Calculated properties

crystal & space group & system & theory & mean atomic volume [Å³ per atom] \\
\hline
CuAl7 & C2/m & -1.2% biaxial strain in the (001) plane & EAM (force field) & 15 \\
monoclinic CoPt$_{2}$NiGe$_{4}$ & Pm & +1.6% uniaxial strain along [100] & r²SCAN & 15 \\
Ti5Co11 & P4mm & +0.8% biaxial strain in the (100) plane & MEAM (force field) & 12 \\
rhombohedral Mg$_{6}$ZnO$_{7}$ & R$\bar{3}$m & -0.75% biaxial strain in the (10-10) plane & rigid-ion Morse (force field) & 9 \\